{"formula": "monoclinic SrKPSe₄", "sg": "P2₁/m, no. 11", "case": "interstitial H", "xc": "the study of a defect (r2SCAN+rVV10, against HSE06's band edges)", "E_f(H_i⁺, E_F = E_VBM) [eV]": 0.24, "defect formation energy E_f (E_F at midgap, most favorable chemical potentials) [eV]": 1.49}
{"formula": "crystal of MoTe₂ with niobium doping of 10^20.35 per cm³, thermally annealed at 675 °C following 800 °C growth at anion share 0.6 under hydrogen at 10^−4 bar", "xc": "VASP (PBEsol with hybrid band edges)", "remark": "in holes, at the solubility limit", "log₁₀(doping limit/cm⁻³)": 20.88}
{"formula": "trigonal CuTmTe₂", "sg": "P3m1, no. 156", "xc": "r2SCAN+rVV10", "E_f [eV per atom]": -1.01}
{"formula": "monoclinic BeCN₂", "sg": "P2₁/c, no. 14", "xc": "r2SCAN+rVV10", "D_calc [g/cm³]": 2.72, "energy relative to competing phases [meV per atom]": -105, "cohesive energy (E_coh) [eV per atom]": 5.94}
{"formula": "NV⁻ in diamond with cap Ge at (+2, +2, +2)% strain", "xc": "r2SCAN with broken-symmetry determinants", "E_S − E_T [eV]": 0.16}
{"formula": "orthorhombic BaO₂", "sg": "Pnma, no. 62", "xc": "r2SCAN meta-GGA", "net magnetization [Bohr magnetons per atom]": 0.00}
{"formula": "(110) orthorhombic Ni₁₂RaB₆ surface", "sg": "Cmc2₁, no. 36", "case": "ISPIN = 1", "xc": "r2SCAN meta-GGA", "surface energy [J/m^2]": 1.95}
{"formula": "ThNi2Si2", "sg": "I4/mmm", "case": "(101) surface, no spin", "xc": "DFT (PBE)", "electron work function [eV]": 4.68}
{"formula": "orthorhombic Al₂RhY", "sg": "Cmcm, no. 63", "xc": "r2SCAN meta-GGA", "net magnetization [Bohr magnetons per atom]": 0.00}
{"formula": "γ-PbCsCl₃", "xc": "r2SCAN+rVV10", "D_calc [g/cm³]": 4.29, "energy relative to competing phases [meV per atom]": 9, "cohesive energy (E_coh) [eV per atom]": 3.39, "experiment": "density = 4.24 g/cm³ (orthorhombic, 298 K)"}
{"formula": "orthorhombic TaSr₅KO₈", "sg": "Immm, no. 71", "xc": "DFT (PBEsol)", "net magnetization [Bohr magnetons per atom]": 0.00}
{"formula": "IrPTe", "sg": "Pbca", "case": "(001) surface", "xc": "HSE06, with the vacuum from r2SCAN+rVV10", "HSE06 ionization potential [eV]": 5.43, "EA (HSE06, most stable surface) [eV]": 3.69}
{"formula": "Lu2HfO4I2", "sg": "I4/mmm", "xc": "r2SCAN+rVV10", "calculated bandgap energy [eV]": 3.44}
{"formula": "type-A NiSi₂/Si interface with 1/3 ML of P in plane 0 and a doping concentration of 3 × 10²⁰ cm⁻³", "xc": "DFT (PBEsol)", "work of separation (WoS) [J/m^2]": 2.53, "depth of E_F in the slab's own bands [eV]": 0.00}
{"formula": "monoclinic HgBaRb₂F₆", "sg": "P2₁, no. 4", "case": "element: F, temperature: 800, vacancies: 0", "xc": "PET-MAD corrected by r2SCAN, by classical dynamics", "log₁₀ F tracer diffusivity (or upper bound) in the defect-free crystal at 800 K from MD with a DFT-corrected potential [cm²/s]": -5.20, "log₁₀ σ_F (ionic, 800 K, perfect crystal, value or upper limit) [log₁₀ of S/cm]": -0.26, "activation energy of fluorine self-diffusion in the defect-free crystal from molecular dynamics with a DFT-corrected interatomic potential [eV]": 0.33}
{"formula": "triclinic VCrCuO₇", "sg": "P1, no. 1", "xc": "r2SCAN+U", "calculated bandgap energy [eV]": 0.86}